DFT results

Crystal, Symmetry, Method, Result
hexagonal YAuSn, "P6_3mc, #186", DFT (r2SCAN), E_form -0.93 eV per atom
CaIn2, P63/mmc, DFT (PBEsol), N(E) within ~0.4 eV of E_F 0.183 states/eV per atom